Simulation summary

Formula, Symmetry, Case, Method, Calculated bandgap [eV], measured
MgY2HfO6, R-3, -, TASK, 6.44, -
BeZn2CdTe4, P-42m, -, GW (G₀W₀@r2SCAN), 2.52, -
Ga6P3As2Sb, Pmm2, -, HSEsol, 1.42, -
rock-salt BaO, Fm-3m, +1.6% uniaxial strain along [001], DSH, 4.59, "unstrained BaO (cubic, Fm-3m): band gap 3.8 eV (300 K)"